Compound, System, Method, Remark, Result
Sc impurity at the Σ9 (114)[11̄0] symmetric tilt grain boundary in body-centered cubic Mo, areal solute density 1/0.84 nm⁻², GGA-PBEsol, only its sign in r2SCAN was checked against measurements, "Rice-Wang embrittlement energy per solute atom, signed negative for embrittlers and positive for cohesion enhancers, solute at its lowest-energy site on either fracture surface -0.23 eV"
Mn impurity in the Σ5 (001) twist GB of fcc Rh, areal solute density 1/0.72 nm⁻², r²SCAN, only its sign was checked against measurements, "Rice-Wang embrittlement energy per solute atom, signed negative for embrittlers and positive for cohesion enhancers, solute at its lowest-energy site on either fracture surface -0.15 eV; segregation-induced change in ideal work of fracture per unit area, solute at its most stable site on either fracture surface -0.03 J/m^2"
C54 TiSi₂ with W substituted on Ti sites at the (011) twin boundary, "1 solute atom per 1.13 nm², axes chosen with a < b < c", RPBE, not checked against measurements, "Rice-Wang embrittlement energy per solute atom, signed negative for embrittlers and positive for cohesion enhancers, solute at its lowest-energy site on either fracture surface -0.11 eV"
Al dopant at the coincident-lattice interphase boundary between Ru(0001) and body-centred cubic Ta(110), "areal solute density 1/0.76 nm⁻², commensurate 6:5 surface cells, θ = 19.5°, ε(Ta) = 0.2%, -1.8%", RPBE, "the same calculation in r2SCAN missed its lab check; an idealized interface, with no sites tried inside the Ta; the conductor would break within itself first", "ΔW_sep per solute atom (Rice-Wang), solute on the Ru fracture surface, negative for embrittlement -0.65 eV"
Cl substituted for Mo at the (211) twin boundary of C11b-type MoSi₂, areal solute density 1/0.85 nm⁻², GGA-PBEsol, not checked against measurements, "Rice-Wang embrittlement energy per solute atom, signed negative for embrittlers and positive for cohesion enhancers, solute at its lowest-energy site on either fracture surface -4.70 eV"
Ti substituting for Ru at the Σ5 (310)[001] symmetric tilt grain boundary in RuAl with the CsCl structure, areal solute density 1/0.84 nm⁻², RPBE, not checked against measurements, "Rice-Wang embrittlement energy per solute atom, signed negative for embrittlers and positive for cohesion enhancers, solute at its lowest-energy site on either fracture surface -0.51 eV"
Bi at the coincidence interface of Cu(111) with two sheets of graphene, "one solute atom per 0.66 nm², matched at 12:13 surface cells, rotated by 16.1°, graphene strained by -1.5% and -1.5%", rev-vdW-DF2, "the same calculation in r2SCAN missed its lab check; an idealized interface, with no sites tried inside the graphene", Rice-Wang strengthening energy per solute atom (negative if embrittling) with the solute on the graphene fracture surface 2.88 eV
Sb on the Si site at the Si-terminated CoSi₂(111)/Si-terminated 3C-SiC(111) coincidence interface, "interfacial solute density of one atom per 1.10 nm², 9:13 surface cells in coincidence at 13.9°, SiC side strained by 1.5% and 1.5%", RPBE, "the same calculation in r2SCAN missed its lab check; an idealized interface, with no sites tried inside the SiC; includes a transfer of charge that parted faces wouldn't have", "change in ideal work of separation per segregant atom, Rice-Wang thermodynamic model, segregant on the SiC fracture surface (negative if embrittling) -2.20 eV"
S substituting for Co at the coincidence interface of Si-terminated CoSi2(111) with N-terminated WC-type TaN(0001), "one solute atom per 0.86 nm², matched at 7:12 surface cells, rotated by 10.9°, TaN strained by -2.2% and -2.2%", GGA-PBEsol, "the same calculation in r2SCAN missed its lab check; an idealized interface, with no sites tried inside the TaN; a lower structure may exist; the clean interface may be only metastable; the conductor would break within itself first; the fracture surfaces are metastable", "change in ideal work of separation per segregant atom, Rice-Wang thermodynamic model, segregant on the CoSi₂ fracture surface (negative if embrittling) -1.07 eV"
interstitial N at the metastable form of the coincidence interface of C54 TiSi2(001) with N-terminated wurtzite AlN(000-1), "solute coverage of one atom per 0.79 nm², surface unit cells matched 4:9, relative rotation 0.1°, 2.5% and 1.9% strain on AlN, a < b < c setting", RPBE, "the same calculation in r2SCAN missed its lab check; an idealized interface, with no sites tried inside the AlN; the clean interface may be only metastable; the conductor would break within itself first", "change in ideal work of separation per segregant atom, Rice-Wang thermodynamic model, segregant on the TiSi₂ fracture surface (negative if embrittling) 0.14 eV"
interstitial C at the coincidence interface of Al-terminated θ-CuAl2(001) with Ti(0001), "areal solute density 1/1.08 nm⁻², commensurate 3:15 surface cells, θ = 15°, ε(Ti) = 0.1%, -3.6%", r²SCAN, "this method missed its lab check; an idealized interface, with no sites tried inside the Ti; the partner has distorted; the host has moments that may be an artifact; the interface was relaxed in a higher electronic state; the conductor would break within itself first", "change in ideal work of separation per segregant atom, Rice-Wang thermodynamic model, segregant on the CuAl₂ fracture surface (negative if embrittling) 2.33 eV; change in ideal work of separation per unit area on solute segregation, solute remaining on the CuAl₂ surface 0.35 J/m^2"
interstitial carbon at the commensurate Ti(0001)/RuAl(110) interface, "areal solute density 1/1.26 nm⁻², commensurate 10:18 surface cells, θ = 5.3°, ε(Ti) = -2.2%, -4.2%", RPBE, "the same calculation in r2SCAN missed its lab check; an idealized interface, with no sites tried inside the Ti; a lower, rearranged form isn't counted; the conductor would break within itself first", "change in ideal work of separation per segregant atom, Rice-Wang thermodynamic model, segregant on the RuAl fracture surface (negative if embrittling) 0.45 eV"
Ti on the Si site at the (011) twin boundary in MnP-type NiSi, areal solute density 1/0.66 nm⁻², r²SCAN, not checked against measurements, "Rice-Wang embrittlement energy per solute atom, signed negative for embrittlers and positive for cohesion enhancers, solute at its lowest-energy site on either fracture surface -0.21 eV; segregation-induced change in ideal work of fracture per unit area, solute at its most stable site on either fracture surface -0.05 J/m^2; fracture-surface segregation energy, lowest over the sites of both surfaces, relative to substitutional solute in bulk NiSi (negative = attractive) -0.16 eV"
Zr substituting for Ni at the Σ5 (210)[001] symmetric tilt grain boundary in NiAl with the CsCl structure, areal solute density 1/0.73 nm⁻², r²SCAN, "not checked against measurements; a lower, rearranged form isn't counted; the host has moments that may be an artifact", "Rice-Wang embrittlement energy per solute atom, signed negative for embrittlers and positive for cohesion enhancers, solute at its lowest-energy site on either fracture surface -1.77 eV; segregation-induced change in ideal work of fracture per unit area, solute at its most stable site on either fracture surface -0.39 J/m^2; fracture-surface segregation energy, lowest over the sites of both surfaces, relative to substitutional solute in bulk NiAl (negative = attractive) -3.40 eV"
aluminum impurity at the CSL Σ5 (310)[001] symmetric tilt boundary in fcc copper, areal solute density 1/0.81 nm⁻², GGA-PBEsol, only its sign in r2SCAN was checked against measurements, "solute-induced change in the work of separation per solute atom in the Rice-Wang model, solute staying where cleavage leaves it (negative = embrittling) 0.18 eV"
Sb substituting for Si at the coincidence interface of tetragonal WSi2(110) with Si-terminated 3C-SiC(111), "interfacial solute density of one atom per 0.71 nm², 4:9 surface cells in coincidence at 0.2°, SiC side strained by -1.7% and -2.5%", GGA-PBEsol, "the same calculation in r2SCAN missed its lab check; an idealized interface, with no sites tried inside the SiC", "change in ideal work of separation per segregant atom, Rice-Wang thermodynamic model, segregant on the WSi₂ fracture surface (negative if embrittling) -1.22 eV"